Relaxed structures from a DFT study of these cases:
- a 2-atom Ti cluster on β-Si3N4(10-10) with 4.5 NH2 and 4.5 NH per nm²
- a single Ti adatom on β-Si3N4(10-10) with 4.5 NH2 and 4.5 NH per nm²
- a 3-atom Ti cluster on β-Si3N4(10-10) with 4.5 NH2 and 4.5 NH per nm²
- a 4-atom Ti cluster on β-Si3N4(10-10) with 4.5 NH2 and 4.5 NH per nm²
- a 5-atom Ti cluster on β-Si3N4(10-10) with 4.5 NH2 and 4.5 NH per nm²
- a 6-atom Ti cluster on β-Si3N4(10-10) with 4.5 NH2 and 4.5 NH per nm²

They can include metastable forms and reference structures, such as a clean host or a free molecule. Learned potentials proposed many of the starting structures, and made any amorphous part.

A slab (H30N54Si36Ti4, net moment 2 μB), relaxed in r2SCAN+rVV10 with the first 48 atoms held:
124
Lattice="11.5584 0 0 -1.5723 11.451 0 0 0 27.6" pbc="T T F"
H 10.956 0.417 2
H 8.768 2.326 2
H 6.58 4.234 2
H 4.391 6.142 2
H 2.203 8.051 2
H 0.014 9.96 2
H 4.838 0.961 3.159
H 2.649 2.87 3.159
H 0.461 4.778 3.159
H 9.831 6.686 3.159
H 7.642 8.595 3.159
H 5.454 10.504 3.159
Si 10.872 0.317 3.477
Si 8.683 2.225 3.477
Si 6.495 4.134 3.477
Si 4.306 6.042 3.477
Si 2.118 7.951 3.477
Si -0.071 9.859 3.477
N 5.232 0.477 3.956
N 9.247 0.663 3.975
N 3.044 2.386 3.956
N 7.058 2.571 3.975
N 0.855 4.294 3.956
N 4.87 4.48 3.975
N 10.225 6.203 3.956
N 2.681 6.388 3.975
N 8.037 8.111 3.956
N 0.493 8.297 3.975
N 5.848 10.02 3.956
N 9.863 10.205 3.975
N 0.355 1.511 4.179
N 9.725 3.42 4.179
N 7.536 5.328 4.179
N 5.348 7.237 4.179
N 3.159 9.145 4.179
N 0.971 11.054 4.179
Si 1.998 1.186 4.629
Si -0.19 3.095 4.629
Si 9.18 5.004 4.629
Si 6.991 6.912 4.629
Si 4.803 8.82 4.629
Si 2.614 10.729 4.629
Si 6.138 1.516 4.997
Si 3.95 3.425 4.997
Si 1.761 5.333 4.997
Si -0.427 7.242 4.997
Si 8.943 9.15 4.997
Si 6.754 11.059 4.997
N 5.068 2.497 5.933
N 2.881 4.433 5.934
N 0.691 6.318 5.939
N 10.06 8.229 5.94
N 7.251 0.596 5.961
N 7.871 10.137 5.953
N 2.112 1.286 6.366
N -0.08 3.222 6.366
N 9.29 5.112 6.363
N 7.075 6.993 6.352
N 4.888 8.879 6.358
N 2.719 10.816 6.362
Si 3.223 0.351 7.317
Si 0.998 2.252 7.293
Si 10.383 4.171 7.325
Si 8.175 6.058 7.312
Si 5.993 7.941 7.324
Si 3.817 9.857 7.309
Si 5.212 2.643 7.648
Si 0.786 6.457 7.65
Si 7.366 0.698 7.697
Si 3.049 4.539 7.655
Si 10.155 8.347 7.664
Si 7.978 10.244 7.685
N 4.635 4.171 8.114
N 0.229 8.007 8.123
N 8.995 0.356 8.19
N 6.816 2.266 8.212
N 2.388 6.083 8.207
N 9.616 9.906 8.174
N 0.099 1.218 8.338
N 4.128 1.441 8.339
N 1.955 3.302 8.304
N 9.14 7.113 8.297
N 6.939 9.022 8.279
N 4.715 10.947 8.297
N 9.465 3.14 8.363
N 7.295 5.05 8.372
N -0.221 5.219 8.36
N 5.111 6.942 8.42
N 2.897 8.821 8.352
N 0.741 10.768 8.371
H 2.518 2.601 8.805
Si 1.271 9.186 8.828
Si 10.027 1.581 8.858
Si 7.824 3.518 8.868
Si 3.509 7.262 8.892
Si -0.904 11.118 8.856
H 10.684 5.684 8.992
H 4.585 0.907 9.074
H 8.649 7.404 9.133
Si 5.781 5.5 9.281
H 6.841 8.928 9.281
H 4.878 10.652 9.251
Ti 1.639 4.724 10.054
Ti 4.118 3.689 10.16
N 1.043 8.991 10.52
N 9.828 1.531 10.57
H 7.799 6.398 10.577
N -1.139 11.069 10.561
N 7.806 3.537 10.659
N 6.789 6.358 10.675
N 3.538 7.418 10.67
H 4.434 7.832 10.937
H 0.676 8.136 10.918
H 10.156 0.649 10.954
H 10.346 2.265 11.048
H 8.028 2.594 10.991
H 8.624 4.082 10.952
H 2.804 8.063 10.971
H -0.89 10.186 10.985
H 0.89 0.368 11.073
H 6.482 7.188 11.17
H 1.282 9.689 11.208
Ti 5.998 4.541 11.594
Ti 3.388 5.483 11.639

A slab (H30N54Si36Ti4, net moment 4 μB), relaxed in r2SCAN+rVV10 with the first 48 atoms held:
124
Lattice="11.5584 0 0 -1.5723 11.451 0 0 0 27.6" pbc="T T F"
H 10.956 0.417 2
H 8.768 2.326 2
H 6.58 4.234 2
H 4.391 6.142 2
H 2.203 8.051 2
H 0.014 9.96 2
H 4.838 0.961 3.159
H 2.649 2.87 3.159
H 0.461 4.778 3.159
H 9.831 6.686 3.159
H 7.642 8.595 3.159
H 5.454 10.504 3.159
Si 10.872 0.317 3.477
Si 8.683 2.225 3.477
Si 6.495 4.134 3.477
Si 4.306 6.042 3.477
Si 2.118 7.951 3.477
Si -0.071 9.859 3.477
N 5.232 0.477 3.956
N 9.247 0.663 3.975
N 3.044 2.386 3.956
N 7.058 2.571 3.975
N 0.855 4.294 3.956
N 4.87 4.48 3.975
N 10.225 6.203 3.956
N 2.681 6.388 3.975
N 8.037 8.111 3.956
N 0.493 8.297 3.975
N 5.848 10.02 3.956
N 9.863 10.205 3.975
N 0.355 1.511 4.179
N 9.725 3.42 4.179
N 7.536 5.328 4.179
N 5.348 7.237 4.179
N 3.159 9.145 4.179
N 0.971 11.054 4.179
Si 1.998 1.186 4.629
Si -0.19 3.095 4.629
Si 9.18 5.004 4.629
Si 6.991 6.912 4.629
Si 4.803 8.82 4.629
Si 2.614 10.729 4.629
Si 6.138 1.516 4.997
Si 3.95 3.425 4.997
Si 1.761 5.333 4.997
Si -0.427 7.242 4.997
Si 8.943 9.15 4.997
Si 6.754 11.059 4.997
N 7.257 0.607 5.949
N 5.064 2.51 5.946
N 2.872 4.41 5.936
N 0.694 6.319 5.908
N 10.045 8.226 5.928
N 7.864 10.139 5.952
N 2.116 1.249 6.369
N -0.05 3.214 6.37
N 9.335 5.145 6.374
N 7.098 6.996 6.366
N 4.907 8.89 6.359
N 2.723 10.801 6.362
Si 3.215 0.299 7.344
Si 1.055 2.254 7.307
Si 10.447 4.219 7.332
Si 8.24 6.103 7.328
Si 6.02 7.977 7.319
Si 3.825 9.869 7.323
Si 0.876 6.495 7.593
Si 10.194 8.402 7.634
Si 7.367 0.732 7.678
Si 5.182 2.62 7.674
Si 3.012 4.537 7.653
Si 7.979 10.278 7.677
N 0.268 8.04 8.026
N 4.631 4.202 8.143
N 2.484 6.116 8.098
N 9.614 9.955 8.147
N 9.001 0.401 8.175
N 6.821 2.314 8.157
N 4.132 1.411 8.31
N 1.955 3.339 8.308
N 9.195 7.157 8.324
N 6.949 9.052 8.29
N 4.749 10.969 8.295
N 0.152 1.225 8.37
N 9.531 3.16 8.352
N 7.331 5.069 8.386
N -0.15 5.285 8.355
N 5.142 6.962 8.432
N 2.957 8.849 8.397
N 0.76 10.731 8.436
Si 10.084 1.584 8.834
Si 5.691 5.372 8.85
Si -0.85 11.095 8.842
Si 7.901 3.488 8.852
H 0.443 4.671 8.921
Si 3.479 7.304 8.86
H 4.502 0.964 9.14
H 2.352 2.867 9.112
H 8.768 7.388 9.222
Si 1.333 9.159 9.178
H 5.074 10.559 9.16
H 6.968 8.875 9.286
Ti -0.298 7.13 9.98
N 5.599 5.053 10.543
N 10.053 1.393 10.562
N 7.884 3.232 10.559
N 3.334 7.082 10.624
H 3.224 10.207 10.573
N -1.007 10.995 10.614
H 2.797 6.23 10.836
N 2.237 10.058 10.764
H 11.248 0.05 10.863
H 9.114 1.544 10.922
H 10.639 2.086 11.021
H 6.976 3.447 10.955
H 8.574 3.796 11.049
H 4.721 4.789 10.96
H 1.837 10.957 11.001
H 1.317 0.069 11.06
H 4.222 7.032 11.115
H 6.176 5.571 11.192
Ti 1.574 8.198 11.459
Ti -0.974 8.986 11.502
Ti -0.374 6.808 12.545

A slab (H30N54Si36Ti4, net moment 4 μB), relaxed in r2SCAN+rVV10 with the first 48 atoms held:
124
Lattice="11.5584 0 0 -1.5723 11.451 0 0 0 27.6" pbc="T T F"
H 10.956 0.417 2
H 8.768 2.326 2
H 6.58 4.234 2
H 4.391 6.142 2
H 2.203 8.051 2
H 0.014 9.96 2
H 4.838 0.961 3.159
H 2.649 2.87 3.159
H 0.461 4.778 3.159
H 9.831 6.686 3.159
H 7.642 8.595 3.159
H 5.454 10.504 3.159
Si 10.872 0.317 3.477
Si 8.683 2.225 3.477
Si 6.495 4.134 3.477
Si 4.306 6.042 3.477
Si 2.118 7.951 3.477
Si -0.071 9.859 3.477
N 5.232 0.477 3.956
N 9.247 0.663 3.975
N 3.044 2.386 3.956
N 7.058 2.571 3.975
N 0.855 4.294 3.956
N 4.87 4.48 3.975
N 10.225 6.203 3.956
N 2.681 6.388 3.975
N 8.037 8.111 3.956
N 0.493 8.297 3.975
N 5.848 10.02 3.956
N 9.863 10.205 3.975
N 0.355 1.511 4.179
N 9.725 3.42 4.179
N 7.536 5.328 4.179
N 5.348 7.237 4.179
N 3.159 9.145 4.179
N 0.971 11.054 4.179
Si 1.998 1.186 4.629
Si -0.19 3.095 4.629
Si 9.18 5.004 4.629
Si 6.991 6.912 4.629
Si 4.803 8.82 4.629
Si 2.614 10.729 4.629
Si 6.138 1.516 4.997
Si 3.95 3.425 4.997
Si 1.761 5.333 4.997
Si -0.427 7.242 4.997
Si 8.943 9.15 4.997
Si 6.754 11.059 4.997
N 7.245 0.585 5.938
N 5.063 2.511 5.931
N 2.89 4.423 5.942
N 0.685 6.319 5.946
N 7.867 10.137 5.948
N 10.059 8.23 5.952
N 2.141 1.317 6.368
N -0.077 3.198 6.361
N 9.278 5.089 6.356
N 7.089 6.986 6.357
N 4.909 8.899 6.359
N 2.736 10.828 6.362
Si 3.236 0.362 7.311
Si 1.033 2.262 7.309
Si 10.393 4.169 7.315
Si 8.207 6.063 7.318
Si 6.035 7.982 7.313
Si 3.858 9.901 7.313
Si 5.237 2.651 7.637
Si 7.39 0.738 7.659
Si 3.01 4.581 7.657
Si 0.8 6.468 7.668
Si 10.172 8.368 7.682
Si 7.992 10.28 7.677
N 9.014 0.407 8.144
N 6.852 2.321 8.07
N 2.448 6.147 8.113
N 4.631 4.195 8.166
N 0.255 8.034 8.171
N 9.625 9.945 8.158
N 4.156 1.455 8.329
N 1.966 3.345 8.328
N -0.202 5.22 8.292
N 9.142 7.138 8.28
N 6.937 9.07 8.282
N 4.74 11.003 8.29
N 0.142 1.234 8.364
N 9.516 3.152 8.395
N 7.326 5.046 8.407
N 5.145 6.957 8.404
N 2.965 8.874 8.395
N 0.764 10.777 8.354
Si 3.513 7.291 8.841
Si 10.075 1.577 8.874
Si 7.873 3.452 8.916
Si 5.705 5.383 8.921
Si 1.327 9.215 8.859
Si -0.863 11.116 8.869
H 4.676 0.903 9.019
H 1.312 3.809 8.962
H -0.526 5.337 9.243
H 4.903 10.722 9.248
H 9.021 7.069 9.28
H 6.991 8.862 9.269
Ti 3.393 2.771 10.022
N 10.034 1.304 10.57
N 7.655 3.104 10.553
N 5.558 5.241 10.619
N 3.353 7.071 10.592
N 1.299 9.003 10.576
N -0.893 10.853 10.565
H 2.472 7.548 10.858
H 0.362 9.161 10.942
H 9.129 1.531 10.974
H 9.754 11.057 10.963
H 10.764 1.77 11.099
H 6.167 5.909 11.103
H 4.092 7.595 11.066
H 1.892 9.682 11.05
H -0.202 11.418 11.062
H 8.335 3.571 11.156
Ti 5.812 3.303 11.431
H 2.369 3.622 11.396
Ti 3.664 5.037 11.499
Ti 3.624 2.478 12.51
H 4.691 4.076 12.83

A slab (H30N54Si36Ti4, net moment 2 μB), relaxed in PBEsol with the first 48 atoms held:
124
Lattice="11.5584 0 0 -1.5723 11.451 0 0 0 27.6" pbc="T T F"
H 10.956 0.417 2
H 8.768 2.326 2
H 6.58 4.234 2
H 4.391 6.142 2
H 2.203 8.051 2
H 0.014 9.96 2
H 4.838 0.961 3.159
H 2.649 2.87 3.159
H 0.461 4.778 3.159
H 9.831 6.686 3.159
H 7.642 8.595 3.159
H 5.454 10.504 3.159
Si 10.872 0.317 3.477
Si 8.683 2.225 3.477
Si 6.495 4.134 3.477
Si 4.306 6.042 3.477
Si 2.118 7.951 3.477
Si -0.071 9.859 3.477
N 5.232 0.477 3.956
N 9.247 0.663 3.975
N 3.044 2.386 3.956
N 7.058 2.571 3.975
N 0.855 4.294 3.956
N 4.87 4.48 3.975
N 10.225 6.203 3.956
N 2.681 6.388 3.975
N 8.037 8.111 3.956
N 0.493 8.297 3.975
N 5.848 10.02 3.956
N 9.863 10.205 3.975
N 0.355 1.511 4.179
N 9.725 3.42 4.179
N 7.536 5.328 4.179
N 5.348 7.237 4.179
N 3.159 9.145 4.179
N 0.971 11.054 4.179
Si 1.998 1.186 4.629
Si -0.19 3.095 4.629
Si 9.18 5.004 4.629
Si 6.991 6.912 4.629
Si 4.803 8.82 4.629
Si 2.614 10.729 4.629
Si 6.138 1.516 4.997
Si 3.95 3.425 4.997
Si 1.761 5.333 4.997
Si -0.427 7.242 4.997
Si 8.943 9.15 4.997
Si 6.754 11.059 4.997
N 2.885 4.416 5.913
N 0.683 6.318 5.921
N 10.066 8.235 5.946
N 7.253 0.598 5.967
N 5.075 2.51 5.952
N 7.878 10.146 5.955
N 2.112 1.296 6.385
N -0.057 3.242 6.384
N 9.312 5.13 6.369
N 7.084 7.023 6.358
N 4.871 8.885 6.364
N 2.701 10.79 6.382
Si 3.217 0.342 7.338
Si 1.032 2.296 7.341
Si 10.42 4.21 7.349
Si 8.2 6.09 7.306
Si 5.978 7.957 7.337
Si 3.791 9.82 7.358
Si 3.062 4.582 7.616
Si 0.82 6.485 7.624
Si 7.364 0.692 7.704
Si 5.211 2.653 7.677
Si 10.178 8.363 7.675
Si 7.992 10.261 7.685
N 2.434 6.119 8.06
N 0.254 8.031 8.129
N 9.003 0.373 8.2
N 6.817 2.262 8.232
N 4.658 4.212 8.155
N 9.631 9.93 8.17
N 7.293 5.049 8.328
N 9.139 7.139 8.344
N 6.959 9.029 8.3
N 4.709 10.948 8.316
N 0.119 1.255 8.393
N 4.116 1.457 8.366
N 9.482 3.169 8.389
N 2.009 3.35 8.368
N -0.22 5.288 8.392
N 5.113 6.975 8.444
N 0.752 10.781 8.439
N 2.926 8.825 8.488
H 2.663 2.621 8.748
Si 7.833 3.527 8.845
Si 10.034 1.6 8.882
H 10.621 5.825 8.918
Si 1.296 9.184 8.905
Si -0.899 11.133 8.892
H 8.483 7.603 8.987
H 4.614 0.901 9.072
Si 5.78 5.535 9.181
Si 3.538 7.255 9.221
H 6.625 9.156 9.255
H 4.802 10.695 9.3
Ti 1.981 5.255 9.97
Ti 4.031 3.968 10.186
H 7.89 6.316 10.466
N 9.786 1.534 10.603
N 7.722 3.552 10.649
N 0.97 9.029 10.61
N -1.172 11.047 10.603
N 6.885 6.303 10.675
N 4.221 7.968 10.873
H 5.16 8.39 10.911
H 10.14 0.633 10.963
H 7.976 2.598 10.972
H 8.521 4.122 10.975
H 6.608 7.22 11.033
H 1.141 8.074 10.965
H -0.798 10.16 10.971
H 0.848 0.361 11.119
H 10.315 2.264 11.092
H 3.553 8.676 11.202
H 1.415 9.711 11.228
Ti 5.97 4.672 11.521
Ti 3.687 6.03 11.587

A slab (H30N54Si36Ti4, net moment 2 μB), relaxed in rev-vdW-DF2 with the first 48 atoms held:
124
Lattice="11.5584 0 0 -1.5723 11.451 0 0 0 27.6" pbc="T T F"
H 10.956 0.417 2
H 8.768 2.326 2
H 6.58 4.234 2
H 4.391 6.142 2
H 2.203 8.051 2
H 0.014 9.96 2
H 4.838 0.961 3.159
H 2.649 2.87 3.159
H 0.461 4.778 3.159
H 9.831 6.686 3.159
H 7.642 8.595 3.159
H 5.454 10.504 3.159
Si 10.872 0.317 3.477
Si 8.683 2.225 3.477
Si 6.495 4.134 3.477
Si 4.306 6.042 3.477
Si 2.118 7.951 3.477
Si -0.071 9.859 3.477
N 5.232 0.477 3.956
N 9.247 0.663 3.975
N 3.044 2.386 3.956
N 7.058 2.571 3.975
N 0.855 4.294 3.956
N 4.87 4.48 3.975
N 10.225 6.203 3.956
N 2.681 6.388 3.975
N 8.037 8.111 3.956
N 0.493 8.297 3.975
N 5.848 10.02 3.956
N 9.863 10.205 3.975
N 0.355 1.511 4.179
N 9.725 3.42 4.179
N 7.536 5.328 4.179
N 5.348 7.237 4.179
N 3.159 9.145 4.179
N 0.971 11.054 4.179
Si 1.998 1.186 4.629
Si -0.19 3.095 4.629
Si 9.18 5.004 4.629
Si 6.991 6.912 4.629
Si 4.803 8.82 4.629
Si 2.614 10.729 4.629
Si 6.138 1.516 4.997
Si 3.95 3.425 4.997
Si 1.761 5.333 4.997
Si -0.427 7.242 4.997
Si 8.943 9.15 4.997
Si 6.754 11.059 4.997
N 2.885 4.415 5.918
N 0.68 6.315 5.926
N 7.253 0.599 5.969
N 5.073 2.511 5.957
N 10.061 8.229 5.952
N 7.874 10.142 5.959
N 2.112 1.294 6.389
N -0.061 3.237 6.388
N 9.306 5.123 6.376
N 7.076 7.008 6.362
N 4.871 8.877 6.369
N 2.704 10.79 6.386
Si 3.219 0.342 7.347
Si 1.03 2.291 7.347
Si 8.195 6.087 7.317
Si 5.979 7.954 7.347
Si 10.42 4.207 7.359
Si 3.797 9.822 7.365
Si 3.069 4.581 7.62
Si 0.831 6.489 7.628
Si 7.368 0.696 7.711
Si 5.21 2.656 7.685
Si 10.182 8.369 7.683
Si 7.995 10.262 7.694
N 2.443 6.119 8.073
N 0.262 8.036 8.133
N 9.01 0.38 8.203
N 6.823 2.273 8.232
N 4.653 4.208 8.181
N 9.636 9.934 8.187
N 9.154 7.132 8.336
N 6.952 9.04 8.296
N 4.715 10.95 8.328
N 0.126 1.258 8.415
N 4.127 1.449 8.375
N 9.492 3.175 8.419
N 2.002 3.356 8.371
N 7.305 5.06 8.372
N -0.2 5.28 8.401
N 5.123 6.982 8.479
N 2.931 8.829 8.498
N 0.757 10.783 8.454
H 2.624 2.639 8.801
Si 10.038 1.599 8.903
Si 7.84 3.526 8.866
Si 1.302 9.186 8.918
Si -0.893 11.135 8.915
H 10.655 5.797 8.955
H 4.616 0.896 9.086
H 8.607 7.479 9.126
Si 5.809 5.563 9.237
Si 3.543 7.267 9.242
H 6.775 9.023 9.3
H 4.882 10.646 9.288
Ti 1.951 5.257 10
Ti 4.055 3.967 10.235
N 9.772 1.516 10.622
H 7.914 6.298 10.609
N 0.973 9.017 10.625
N -1.163 11.047 10.629
N 7.7 3.537 10.675
N 6.895 6.326 10.724
N 4.214 7.992 10.907
H 5.153 8.412 10.937
H 10.079 0.609 10.991
H 7.867 2.571 11.002
H 8.524 4.046 11.034
H 1.118 8.064 10.986
H -0.807 10.164 11.012
H 10.294 2.23 11.141
H 0.84 0.365 11.152
H 6.635 7.218 11.15
H 3.556 8.709 11.233
H 1.415 9.693 11.251
Ti 5.956 4.668 11.601
Ti 3.646 6.047 11.638

A slab (H30N54Si36Ti4, net moment 4 μB), relaxed in PBEsol with the first 48 atoms held:
124
Lattice="11.5584 0 0 -1.5723 11.451 0 0 0 27.6" pbc="T T F"
H 10.956 0.417 2
H 8.768 2.326 2
H 6.58 4.234 2
H 4.391 6.142 2
H 2.203 8.051 2
H 0.014 9.96 2
H 4.838 0.961 3.159
H 2.649 2.87 3.159
H 0.461 4.778 3.159
H 9.831 6.686 3.159
H 7.642 8.595 3.159
H 5.454 10.504 3.159
Si 10.872 0.317 3.477
Si 8.683 2.225 3.477
Si 6.495 4.134 3.477
Si 4.306 6.042 3.477
Si 2.118 7.951 3.477
Si -0.071 9.859 3.477
N 5.232 0.477 3.956
N 9.247 0.663 3.975
N 3.044 2.386 3.956
N 7.058 2.571 3.975
N 0.855 4.294 3.956
N 4.87 4.48 3.975
N 10.225 6.203 3.956
N 2.681 6.388 3.975
N 8.037 8.111 3.956
N 0.493 8.297 3.975
N 5.848 10.02 3.956
N 9.863 10.205 3.975
N 0.355 1.511 4.179
N 9.725 3.42 4.179
N 7.536 5.328 4.179
N 5.348 7.237 4.179
N 3.159 9.145 4.179
N 0.971 11.054 4.179
Si 1.998 1.186 4.629
Si -0.19 3.095 4.629
Si 9.18 5.004 4.629
Si 6.991 6.912 4.629
Si 4.803 8.82 4.629
Si 2.614 10.729 4.629
Si 6.138 1.516 4.997
Si 3.95 3.425 4.997
Si 1.761 5.333 4.997
Si -0.427 7.242 4.997
Si 8.943 9.15 4.997
Si 6.754 11.059 4.997
N 2.876 4.414 5.942
N 0.698 6.324 5.911
N 10.045 8.225 5.94
N 7.262 0.612 5.955
N 5.069 2.516 5.952
N 7.865 10.141 5.958
N 2.123 1.254 6.374
N -0.045 3.219 6.376
N 9.335 5.146 6.38
N 7.096 6.993 6.373
N 4.912 8.892 6.365
N 2.73 10.807 6.368
Si 1.061 2.26 7.318
Si 10.457 4.231 7.344
Si 8.245 6.109 7.343
Si 6.022 7.978 7.335
Si 3.833 9.876 7.334
Si 3.221 0.306 7.355
Si 0.887 6.5 7.6
Si 7.371 0.739 7.69
Si 5.188 2.625 7.684
Si 3.019 4.541 7.663
Si 10.203 8.407 7.654
Si 7.983 10.284 7.687
N 0.287 8.052 8.034
N 2.495 6.122 8.11
N 9.007 0.408 8.192
N 6.828 2.322 8.173
N 4.639 4.207 8.162
N 9.618 9.962 8.16
N 4.138 1.416 8.339
N 1.966 3.338 8.338
N 9.21 7.153 8.347
N 6.942 9.063 8.315
N 4.747 10.978 8.328
N 0.163 1.229 8.39
N 9.542 3.169 8.371
N 7.339 5.079 8.417
N -0.123 5.28 8.375
N 2.962 8.86 8.415
N 5.148 6.972 8.472
N 0.77 10.736 8.457
Si 10.095 1.592 8.856
Si 7.91 3.494 8.879
H 0.514 4.635 8.884
Si 5.695 5.377 8.882
Si 3.475 7.312 8.901
Si -0.843 11.095 8.873
H 4.594 0.903 9.102
H 2.45 2.801 9.067
H 5.176 10.489 9.117
Si 1.339 9.164 9.203
H 8.844 7.344 9.296
H 7.035 8.827 9.304
Ti -0.24 7.135 9.96
H 3.226 10.194 10.541
N 10.064 1.406 10.594
N 7.893 3.234 10.594
N 5.604 5.038 10.582
N -1.027 10.995 10.646
N 3.303 7.084 10.664
N 2.238 10.052 10.781
H 11.214 0.078 10.877
H 9.112 1.609 10.939
H 2.688 6.264 10.866
H 10.667 2.112 11.035
H 6.968 3.488 10.967
H 4.703 4.784 10.983
H 1.84 10.969 10.995
H 1.308 0.062 11.105
H 8.586 3.824 11.071
H 6.159 5.592 11.236
H 4.189 6.982 11.176
Ti 1.554 8.225 11.494
Ti -0.954 8.992 11.492
Ti -0.352 6.794 12.49

A slab (H30N54Si36Ti4, net moment 4 μB), relaxed in rev-vdW-DF2 with the first 48 atoms held:
124
Lattice="11.5584 0 0 -1.5723 11.451 0 0 0 27.6" pbc="T T F"
H 10.956 0.417 2
H 8.768 2.326 2
H 6.58 4.234 2
H 4.391 6.142 2
H 2.203 8.051 2
H 0.014 9.96 2
H 4.838 0.961 3.159
H 2.649 2.87 3.159
H 0.461 4.778 3.159
H 9.831 6.686 3.159
H 7.642 8.595 3.159
H 5.454 10.504 3.159
Si 10.872 0.317 3.477
Si 8.683 2.225 3.477
Si 6.495 4.134 3.477
Si 4.306 6.042 3.477
Si 2.118 7.951 3.477
Si -0.071 9.859 3.477
N 5.232 0.477 3.956
N 9.247 0.663 3.975
N 3.044 2.386 3.956
N 7.058 2.571 3.975
N 0.855 4.294 3.956
N 4.87 4.48 3.975
N 10.225 6.203 3.956
N 2.681 6.388 3.975
N 8.037 8.111 3.956
N 0.493 8.297 3.975
N 5.848 10.02 3.956
N 9.863 10.205 3.975
N 0.355 1.511 4.179
N 9.725 3.42 4.179
N 7.536 5.328 4.179
N 5.348 7.237 4.179
N 3.159 9.145 4.179
N 0.971 11.054 4.179
Si 1.998 1.186 4.629
Si -0.19 3.095 4.629
Si 9.18 5.004 4.629
Si 6.991 6.912 4.629
Si 4.803 8.82 4.629
Si 2.614 10.729 4.629
Si 6.138 1.516 4.997
Si 3.95 3.425 4.997
Si 1.761 5.333 4.997
Si -0.427 7.242 4.997
Si 8.943 9.15 4.997
Si 6.754 11.059 4.997
N 2.873 4.412 5.948
N 0.696 6.322 5.917
N 10.046 8.226 5.939
N 7.259 0.609 5.959
N 5.066 2.511 5.957
N 7.865 10.14 5.962
N 2.116 1.249 6.379
N -0.05 3.213 6.381
N 9.335 5.147 6.385
N 7.097 6.996 6.377
N 4.904 8.889 6.369
N 2.723 10.802 6.371
Si 1.061 2.26 7.329
Si 6.025 7.985 7.34
Si 3.831 9.878 7.344
Si 3.221 0.305 7.365
Si 10.454 4.229 7.352
Si 8.248 6.114 7.351
Si 0.889 6.51 7.608
Si 7.38 0.746 7.696
Si 5.194 2.632 7.692
Si 3.024 4.55 7.671
Si 10.208 8.417 7.652
Si 7.991 10.292 7.694
N 0.288 8.061 8.043
N 2.5 6.136 8.121
N 9.018 0.418 8.198
N 6.837 2.333 8.18
N 4.647 4.219 8.164
N 9.63 9.973 8.164
N 4.137 1.425 8.337
N 1.961 3.352 8.34
N 6.96 9.061 8.316
N 4.757 10.982 8.317
N 0.172 1.241 8.425
N 9.548 3.178 8.402
N 7.346 5.09 8.438
N -0.136 5.294 8.38
N 9.21 7.167 8.356
N 2.971 8.873 8.45
N 5.157 6.983 8.486
N 0.779 10.747 8.489
Si 10.098 1.597 8.886
Si 7.913 3.503 8.903
H 0.47 4.666 8.935
Si 5.7 5.386 8.899
Si 3.489 7.32 8.914
Si -0.838 11.103 8.896
H 2.37 2.867 9.141
H 4.495 0.982 9.185
Si 1.345 9.172 9.23
H 5.043 10.596 9.216
H 8.771 7.407 9.255
H 6.95 8.904 9.325
Ti -0.28 7.134 9.987
N 10.051 1.389 10.622
N 7.88 3.233 10.619
N 5.584 5.043 10.598
N 3.306 7.099 10.682
H 3.237 10.191 10.665
N -1.01 10.971 10.674
H 11.234 0.025 10.926
H 2.762 6.243 10.901
N 2.238 10.064 10.855
H 9.1 1.551 10.976
H 6.958 3.456 11.003
H 4.684 4.776 10.989
H 1.317 0.043 11.141
H 10.646 2.08 11.095
H 8.57 3.804 11.119
H 1.853 10.986 11.076
H 4.19 7.067 11.202
H 6.129 5.59 11.265
Ti 1.524 8.212 11.535
Ti -0.993 8.96 11.569
Ti -0.363 6.717 12.518
